Computed values

monoclinic HfGe2Si3N8 [No. 5] by r²SCAN => smallest first-neighbour distance of silicon 1.702 Å, longest Si–neighbour distance in the first coordination sphere 1.823 Å